Simulation summary

cubic HfZrCr4 (space group No. 216)
functional: HSE03
theoretical VBM–CBM gap: 0.00 eV